GaInSb$_{2}$ in R3m; SevenNet-l3i5 (machine-learned potential); ΔE$_{f}$: -0.11 eV/atom
Pt$_{2}$MnTi in I4/mmm; AM05; density of states within about 0.2 eV of the Fermi energy: 0.780 states/eV per atom; average Fermi velocity: 3.367 10⁵ m/s; DOS spin polarization near E$_{F}$: -45.82 %; maximum spin magnetic moment on a single atom: 3.379 μB